DFT results

Calculations on Mo5Si3 (pentamolybdenum trisilicide) [P6_3/mcm] with LAK yield an average DOS within approximately ±0.4 eV of the Fermi level of 0.784 states/eV per atom.